## (1 1 0)-oriented Cu₄AgCo surface in P4mm, 7.3 Å film
EAM (force field) results
surface energy γ: 1.42 J m⁻²